{"compound": "gas-phase dissociation BHMe2⁺ → BMe2⁺ + H", "method": "ωB97M-V//ωB97X-D3(BJ)", "remark": "not checked against measurements", "E_diss at 0 K [eV]": 0.15}